Simulation summary

Crystal; Space group; Theory; Volume [Å³ per atom]
C2 N2 Ni1 S1 Se1; Cm; LDA; 15.3